Q: What does RPBE on r2SCAN geometries give for the point defect Na_Cu in Al2Cu (space group I4/mcm) (remark: not checked against measurements)?
A: The dissolution energy of Na with elemental bulk Na and Cu as reference states is 2.87 eV.

Q: What does r2SCAN+rVV10 give for initially bare Cu(111), after adsorbing 6.1 Br per nm² (0.66 nm² cell) (remark: from a provisional projection)?
A: The mean ICOHP of the intact Cu–Cu back bonds before modification, for surface Cu bonded to 1 Br of the added atoms is -0.86 eV and the avg. ICOHP (Cu–Cu back bonds, intact), after modification, surface Cu bound to 1 added Br is -0.82 eV.

Task: estimate the r2SCAN+rVV10 result for a shorted capacitor of wurtzite AlN (0001) between Mo-ended MoN(0001) electrodes (8 cation planes thick, NiAs-type MoN strained to fit the film, abrupt single-domain model) (remark: not checked against measurements).
Answer: zero-field surface-normal polarization of the local structure at mid-thickness (layered hexagonal P6₃/mmc phase taken as P = 0) 136.8 μC/cm², dielectric displacement at the film centre 138.4 μC/cm², out-of-plane strain at the film center relative to bulk with the same in-plane lattice parameters 0.2 % and bulk-averaged out-of-plane polar cation–anion offset Δz_bulk 0.59 angstrom

Q: What does r²SCAN give for an O atom (bonded to 2 In and 2 Zn; to 3 In and 2 Zn without the defect; 3.20 Å from the defect) at an O vacancy holding one H (charge +1; as H on metal; the missing O was bonded to 4 In; nearest metals In at 2.1 Å, In at 2.2 Å, In at 2.8 Å, Zn at 3.2 Å and In at 3.2 Å) in amorphous In-Zn oxide (In:Zn = 1:1) (remark: such values missed their lab check; a learned potential made the glass; includes a lasting rearrangement of the glass)?
A: The ¹⁷O quadrupolar coupling constant C_Q is 4.80 MHz and the quadrupole asymmetry parameter η is 0.56.

Q: What does LAK on r2SCAN geometries give for an In atom (bonded to 5 O at 2.06 to 2.21 Å) in amorphous In-Ga-Zn oxide (In:Ga:Zn = 2:2:1) (defect-free, quenched sample 1) (remark: such values missed their lab check, which had only other elements; a learned potential made the glass)?
A: The ¹¹⁵In quadrupole coupling C_Q (eQV_zz/h) is -213 MHz.

Q: What does r2SCAN+rVV10 give for an N atom (in C12H34N4Zr; bonded to H, 2 C and Zr) of reacted Zr(NEtMe)4 (turned into C12H34N4Zr (with H2 from the slab, on O)) on am-SiO2 with a surface OH concentration of 4.1 per nm² (coverage 0.69 per nm²) (remark: one small patch, and a learned potential made the glass; the surface is metastable, as it has a lower form; other products may be lower)?
A: The bonded N–H distance is 1.02 angstrom, the min. N-C bond distance is 1.47 angstrom, the largest bonded N–C distance is 1.49 angstrom, the bonded N–Zr distance is 2.43 angstrom and the height above the topmost non-hydrogen atom of the adsorbate-free surface is 1.8 angstrom.

Q: What does optB88-vdW//rev-vdW-DF2 give for Co/Si-terminated CoSi(100) with adsorbed SiF2 (remark: the same calculation in rev-vdW-DF2 missed its lab check on binding energies)?
A: The G_ads (harmonic), 10 Pa, 200 °C is -0.86 eV, the G_ads (harmonic), 10 Pa, 300 °C is -0.62 eV and the G_ads (harmonic), 10 Pa, 400 °C is -0.38 eV.

Task: estimate the r2SCAN ΔSCF on r2SCAN+rVV10 geometries result for a Cl atom (in Cl3MoO; bonded to Mo, and to Ti of the surface) of reacted MoOCl4 (split into Cl3MoO (on O and Ti) and Cl (on Ti)) on clean (101)-oriented anatase-type TiO2 surface (coverage 0.86 per nm²) (remark: its lab check passed, but had no case like this; other products may be lower).
Answer: Cl 2p3/2 binding energy (referenced to the vacuum level of the adsorbate-free surface, calibrated to one measured line) 203.97 eV

Task: estimate the B2GP-PLYP-D3(BJ)//ωB97X-D3(BJ) result for SnH2(PH3)(g) dissociating to SnH2(g) and PH3(g) (remark: not checked against measurements).
Answer: bond dissociation energy (BDE) at 0 K 0.68 eV

Task: estimate the r²SCAN result for an O atom (bonded to 1 Ga and 3 Zn at 1.88 to 2.08 Å) in amorphous In-Ga-Zn-O (In:Ga:Zn = 1:2:1) (defect-free, quenched sample 1) (remark: such values missed their lab check; a learned potential made the glass).
Answer: ¹⁷O quadrupolar coupling constant C_Q -2.49 MHz and quadrupole asymmetry parameter η 0.45

Q: What does rev-vdW-DF2 give for the reaction MoO2F2* + B* → MoO2F* + BF* on Mo(110) precovered with 23.2 B per nm² (1.12 nm² cell) (remark: this method missed its lab check on clean surfaces' barriers; it binds differently on the clean surface)?
A: The change in transition-state energy from the clean surface, with both energies relative to the gas is 2.88 eV.

Task: estimate the r²SCAN result for a Ga atom (bonded to 5 O; 3.29 Å from the defect) at an O vacancy holding two H (charge 0; as two H on metals; the missing O was bonded to 1 In, 1 Ga and 2 Zn; nearest metals Zn at 1.7 Å, Ga at 1.9 Å, Zn at 2.3 Å, In at 2.4 Å and Zn at 3.5 Å) in amorphous In-Ga-Zn-O (In:Ga:Zn = 1:3:2) (remark: such values missed their lab check; a learned potential made the glass).
Answer: gallium-71 quadrupolar coupling C_Q 8.9 MHz and quadrupole asymmetry parameter η 0.57

Task: estimate the RPBE on rescaled rev-vdW-DF2 geometries result for substitutional Hf at the Ti site 4.2 Å below the Al-terminated γ-TiAl(110) surface (indices of the four-atom cell) (remark: the same calculation in rev-vdW-DF2 missed its lab check on pure metals).
Answer: ΔE_sub (Hf from Hf(s), Ti to Ti(s)) 0.23 eV

Q: What does r2SCAN with semicore states give for an In atom (bonded to 5 O at 2.03 to 2.22 Å) in amorphous In-Ga-Zn-O (In:Ga:Zn = 4:2:3) (defect-free, quenched sample 6) (remark: such values missed their lab check, which had only other elements; a learned potential made the glass)?
A: The ¹¹⁵In quadrupole coupling C_Q (eQV_zz/h) is 218 MHz.

Task: estimate the r2SCAN+rVV10 result for the reaction O-H* + Ru(chd)(CO)3 → O-Ru(CO)3(chd·H)* (Ru(chd)(CO)3 = tricarbonyl(1,3-cyclohexadiene)ruthenium) on Mo native oxide, modeled as a-MoO3 with 4.1 OH/nm² (1.46 nm² cell) (remark: this method missed its lab check on barriers; an electron probably moves on adsorption; one patch of a glass that a learned potential made).
Answer: activation barrier from the adsorbed state 0.94 eV

Q: What does PBEsol ΔSCF on r2SCAN+rVV10 geometries give for a Si atom (bonded to 4 I, and to O of the surface) of intact adsorbed SiI4 on am-Al2O3 with a surface OH concentration of 7.2 per nm² (coverage 0.90 per nm²) (remark: its lab check passed, but had no case like this; one small patch, and a learned potential made the glass; the surface is metastable, as it has a lower form; at best metastable, as a reacted form is lower)?
A: The Si 2p3/2 binding energy (referenced to the vacuum level of the adsorbate-free surface, calibrated to one measured line) is 106.96 eV.

Task: estimate the HSE06 on r2SCAN geometries result for a Zn atom (with a share of the trapped electrons; neighbours O at 1.99, 1.99 and 2.17 Å; nearest metal Ga at 2.43 Å; 4.09 Å from the defect) at interstitial H (charge -1; as a hydroxyl; nearest metals In at 2.5 Å, Ga at 2.6 Å, Ga at 2.7 Å, In at 2.8 Å and Ga at 2.9 Å) in glassy InGaZnO4 (remark: such values missed their lab check; a learned potential made the glass; metals trap two of the electrons, and in HSE06 such forms are almost never as stable as charge +1).
Answer: ⁶⁷Zn quadrupolar coupling constant C_Q 27.4 MHz and quadrupole asymmetry parameter η 0.68

Task: estimate the transition-state theory on ωB97M(2)//PBE0-D3(BJ) result for the gas-phase reaction SiH2Cl2 + H2O → SiH2Cl(OH) + HCl (remark: not checked against measurements; the barrier from the reactants' complex may be much higher).
Answer: log10 of the reaction frequency per molecule (s⁻¹) in 100 Pa of co-reactant at 200 °C -4.5, log10 of the reaction frequency per molecule (s⁻¹) in 100 Pa of co-reactant at 300 °C -3.2 and log10 of the reaction frequency per molecule (s⁻¹) in 100 Pa of co-reactant at 400 °C -2.3

Task: estimate the scalar-relativistic Hartree-Fock result for an isolated neutral Cr–I atom pair (lowest electronic state found, classical scattering by the repulsive part of the potential, by centre-of-mass energy) (remark: not checked against measurements).
Answer: momentum-transfer cross section at 100 eV 4.83 Å², momentum-transfer cross section at 300 eV 2.95 Å², momentum-transfer cross section at 1000 eV 1.51 Å² and momentum-transfer cross section at 3000 eV 0.781 Å²

Q: What does r2SCAN+rVV10 give for GaN:Be,O (rock salt, Be cation fraction 2.08%, O anion fraction 2.08%) (stress-free, one quasi-random Ga47BeN47O cell)?
A: The volume per cation site is 18.62 Å3.

Q: What does r2SCAN+rVV10 give for one Sb atom on a free-standing octahedral (1T) HfSe2 monolayer missing one Se atom from the upper face and a nearest Se atom from the lower face (at the transition state for passing through)?
A: The out-of-plane distance from the center plane of the sheet is 0.00 angstrom, the electrons lost by Sb according to Bader charge analysis is -0.59 e, the nearest-neighbor Sb–Hf distance is 2.66 angstrom and the deformation energy of the sheet is 1.09 eV.

Q: What does DFT-LDA give for polar orthorhombic (Pca21) Hf0.5Zr0.5O2 with Sb on 18.8% of the cation sites and compensating vacancies on 4.69% of the O sites (stress-free, one quasi-random Hf13Zr13Sb6O61 cell) (remark: not checked against measurements)?
A: The a-axis length is 5.264 angstrom, the b is 5.041 angstrom and the c-axis lattice parameter is 5.072 angstrom.

Q: What does TASK on r2SCAN geometries give for 3C-SiC (F-43m) at a substitutional Te doping level of 4.5×10²⁰/cm³ (0.926% of C sites) (periodic array of neutral dopants, at the undoped r2SCAN lattice, no spin-orbit coupling) (remark: not checked against measurements)?
A: The dopant-induced shift of the lowest CBM sublevel is -0.372 eV, the spectral weight carried by the lowest level arising from the conduction-band-edge splitting is 31 %, the conduction band edge shift ΔE_c on doping (second-lowest split level) is 0.005 eV and the spectral weight of the second-lowest level formed by splitting of the conduction band edge E_c is 66 %.

Task: estimate the DD-PBE0 result for one absorbed water molecule (undissociated or split into a hydroxyl pair) in an amorphous oxide with cation ratio In:Ga:Zn = 1:3:6 (at a site beside a void where it rests at charge 0 as two hydroxyls, with O bonded to Ga at 1.86 Å, Ga at 1.90 Å, and O bonded to Zn at 1.97 Å, Zn at 2.04 Å, Zn at 2.07 Å) (remark: a learned potential made the glass; not checked against measurements, and a related check on crystals missed; one site in one model).
Answer: energy of two hydroxyls relative to the intact molecule -1.09 eV